Computed values

AlPdSn (space group F-43m, No. 216), (110) surface plane
functional: DFT-r2SCAN
vacuum work function: 4.65 eV

Rh3Te8 (space group R-3, No. 148), (11-20) surface plane
functional: r2SCAN+rVV10
surface energy per unit area: 0.80 J/m²